Calculated properties

An O atom (neighbours Ga at 1.83 Å (which has 4 O), Ga at 1.85 Å (4 O), Zn at 2.01 Å (3 O); 3.2 Å from the defect) at an O vacancy holding one H (charge +1; as H on metal; the missing O was bonded to 2 Ga and 1 Zn; nearest metals Ga at 1.6 Å, Ga at 2.0 Å, Zn at 2.5 Å, Zn at 3.1 Å and Zn at 3.3 Å) in amorphous Ga-Zn oxide (Ga:Zn = 1:1) was studied in r2SCAN ΔSCF (remark: not checked against measurements; a learned potential made the glass; without the cell's charged background, about 0.2 eV higher per unit of positive charge), where its ΔEB(O 1s) with respect to the pristine-film O average equals 0.62 eV. the surface reaction cyclo[C(CH₃)(SiCl₂)CHCHCHCH]* → cyclo[C(CH₃)(SiCl)CHCHCHCH]* + Cl* over the Si-terminated (210) facet of HfSi (axes b < c < a) was studied in rev-vdW-DF2 (remark: not checked against measurements), where its reaction energy for separately adsorbed reactants and products equals -0.47 eV. C(O)-F(O) in HfZrO₄ [Pc, monoclinic] (polar orthorhombic phase, Hf and Zr in alternate (001) planes, charge 0, spin 1/2, on the O site with 1 Hf and 2 Zr at a mean 2.11 Å and the O site with 2 Hf and 2 Zr at a mean 2.19 Å, about C1 symmetry, nucleus: Zr with 6 O at 2.04 to 2.32 Å and 1 C at 2.22 Å, 2.22 Å from the atom with the most spin) was studied in HSE06 (remark: this charge is never the stable one), where its quadrupolar coupling constant of ⁹¹Zr equals -20.2 MHz, its quadrupolar asymmetry parameter ηQ equals 0.78, its site spin magnetisation (Voronoi-cell integration) equals 0.060 electrons, its integrated s spin density inside the atomic PAW sphere equals 0.008 electrons, its spin-up minus spin-down p occupation in the atom's PAW sphere equals 0.003 electrons and its d-orbital spin population in the atom's PAW sphere equals 0.039 electrons. Within PBEsol, the band of the C-O stretch of CO bonded to three Ir (one mode per cell) at the reacting site after the step CoCp(CO)2 → Co(C5H5)(CO)* + CO* on pristine Ir(111) (1.0 nm² cell) (remark: such values missed their lab check in r2SCAN+rVV10; the product may have lower forms) is found to have an ω_harm of 1699 cm-1. Within HSE06, Mg(Ga)-Gaᵢ in monoclinic Ga₂O₃ (charge +1, spin 1/2, on the Ga site with 6 O at a mean 2.00 Å, about C1 symmetry, nucleus: Ga with 4 O at 1.82 to 2.02 Å and 1 Ga at 2.48 Å, part of the defect, 2.48 Å from the atom with the most spin) (remark: this charge is never the stable one; the isotropic part lacks core polarization) is found to have a smallest-magnitude principal value of the ⁶⁹Ga hyperfine tensor of 701 MHz, an intermediate-magnitude principal value of the ⁶⁹Ga hyperfine tensor of 708 MHz and a largest-magnitude principal value of the ⁶⁹Ga hyperfine tensor of 846 MHz. Within LAK with a full core hole on r2SCAN geometries, an O atom (neighbours Ga at 1.81 Å (which has 4 O), Zn at 1.88 Å (4 O), Zn at 1.95 Å (4 O)) in low-density a-InGaZnO₄ (ρ = 5.53 g/cm³) (defect-free, quenched sample 6, 1 eV broadening, energy scale calibrated to ZnO's measured peak) (remark: not checked against measurements; a learned potential made the glass) is found to have an oxygen K-shell absorption cross-section σ at the spectrum's only peak of 1.11 Mb. Ti2AlC [P63/mmc] (MAX-phase structure, in tension along [0001], other stresses relaxed) was studied in r2SCAN, where its transverse strain ε_[21̄1̄0] under an applied tensile strain of 1% equals -0.1 %, its transverse strain ε_[21̄1̄0] under an applied tensile strain of 2.5% equals -0.4 %, its transverse strain ε_[21̄1̄0] under an applied tensile strain of 5% equals -0.6 %, its transverse strain ε_[21̄1̄0] under an applied tensile strain of 7.5% equals -0.9 %, its transverse strain ε_[21̄1̄0] under an applied tensile strain of 10% equals -1.2 % and its transverse strain ε_[21̄1̄0] under an applied tensile strain of 12.5% equals -1.6 %. Within HSE06, the point defect Se(C) in C [Fd3̄m, cubic] (net spin 0 μB at charge 0 and 1 μB at charge -1, in a metastable form at charge 0) (remark: such values missed their lab check) is found to have an emission FWHM at 0 K for hole capture in charge state -1 of 0.28 eV. Within r2SCAN, NiAl [Pm3̄m, cubic] (under a constant hydrostatic tension of 2 GPa, in tension along [100], other stresses relaxed, stress and strain counted from the hydrostatic state) (remark: past the first instability in r2SCAN) is found to have a minimum Ni–Ni distance at maximum stress among atoms that are neighbors in the unstrained crystal of 2.55 angstrom, a length of the longest original Ni–Ni bond at the stress maximum of 4.59 angstrom, a minimum Al–Al distance at maximum stress among atoms that are neighbors in the unstrained crystal of 2.55 angstrom, a length of the longest original Al–Al bond at the stress maximum of 4.59 angstrom, a shortest interatomic distance d(Ni–Al) at the highest stress for pairs that were neighbours before straining of 2.92 angstrom and a max. Ni-Al interatomic distance at max. stress (zero-strain neighbor list) of 2.92 angstrom. the reaction Ti(N(CH3)2)2Cl2* → Ti(CH3NCH2)(N(CH3)2)Cl2* + H* on Al-terminated γ-TiAl(110) precovered with 5.8 C2H5 per nm² (1.37 nm² cell) was studied in RPBE//rev-vdW-DF2 (remark: the surface itself rearranges; may include a further rebuilding of the surface; the reactant is unbound in this method, so this means little), where its activation barrier relative to the adsorbed reactant equals 2.74 eV. Sn on Ge's site next to a vacancy of Si in zinc-blende SiGe [F-43m] (an ordered alloy, in its lowest form at each charge) was studied in r2SCAN (remark: the spin is unsure; not checked against measurements), where its relaxation volume ΔV_rel of the 0 charge state equals -10.3 Å^3, its slope of the defect formation energy versus biaxial strain in the (001) plane (tensile positive) for charge state 0 equals 70 meV/%, its strain sensitivity of the defect formation energy under [110] uniaxial tensile stress, signed minimum over orientations (q = 0) equals -21 meV/% and its dE_f/dε for uniaxial stress ∥ [110] (ε > 0 in tension, q = 0, max. over orientations) equals 89 meV/%. Within HSE06, W-substitutional Lu in freestanding ML 2H-WS₂ (remark: such sites, shapes and spins missed their lab check) is found to have a nearest-neighbour Lu–S distance in charge state +1 of 2.56 angstrom, a q_Bader(Lu), charge state +1 of 1.78 e, a total magnetic moment (spin only) in charge state 0 of 1 Bohr magnetons, a nearest-neighbour Lu–S distance in charge state 0 of 2.57 angstrom, a q_Bader(Lu), charge state 0 of 1.76 e and a nearest-neighbour Lu–S distance in charge state -1 of 2.56 angstrom.